{"compound": "AlFI2 on the Al-terminated (110) surface of D0₂₃ ZrAl3", "method": "detailed balance with unit sticking on r2SCAN+rVV10//rev-vdW-DF2", "remark": "the same calculation in rev-vdW-DF2 missed its lab check on binding energies", "base-10 logarithm of the desorption rate constant in s⁻¹ at 200 °C": -11.3, "base-10 logarithm of the desorption rate constant in s⁻¹ at 300 °C": -6.3, "base-10 logarithm of the desorption rate constant in s⁻¹ at 400 °C": -2.8}
{"compound": "monoclinic hafnium dioxide", "system": "F atom occupying an O lattice site adjacent to a Sn atom occupying a Hf lattice site, charge 0, spin 1/2, on the O site with 3 Hf at a mean 2.08 Å, about C1 symmetry, nucleus: O with 2 Hf at 2.04 to 2.06 Å and 1 Sn at 2.15 Å, 2.15 Å from the atom with the most spin", "method": "HSE06 hybrid DFT", "remark": "this charge is never the stable one", "¹⁷O A-tensor eigenvalue of smallest magnitude [MHz]": -26.4, "¹⁷O principal hyperfine coupling constant (middle by magnitude) [MHz]": -26.6, "¹⁷O A-tensor eigenvalue of largest magnitude [MHz]": -53.0, "core-polarisation term of the isotropic ¹⁷O HFCC [MHz]": 6.81}
{"compound": "gas-phase silylation Hf(N(CH3)2)3Cp + SiH4 → Hf(N(CH3)2)2(SiH3)Cp + HN(CH3)2", "method": "PBE0-D3(BJ)//ωB97X-D3(BJ)", "remark": "not checked against measurements", "enthalpy barrier at 298 K with respect to the free reactants on the singlet potential energy surface [kJ/mol]": 99.1}
{"compound": "amorphous mixed oxide of indium, gallium and zinc in the atomic proportions 1:2:1", "system": "Ga atom (with a share of the trapped electrons; neighbours O at 1.86, 1.87 and 1.89 Å; nearest metal Ga at 2.49 Å; 5.09 Å from the defect) at interstitial H (charge -1; as a hydroxyl; nearest metals Zn at 2.3 Å, Ga at 2.6 Å, In at 2.7 Å, In at 2.7 Å and In at 2.8 Å)", "method": "HSE06 on r2SCAN geometries", "remark": "such values missed their lab check; a learned potential made the glass; metals trap two of the electrons, and in HSE06 such forms are almost never as stable as charge +1; includes a lasting rearrangement of the glass", "⁷¹Ga C_Q [MHz]": -21.6, "electric-field-gradient (EFG) asymmetry η": 0.16}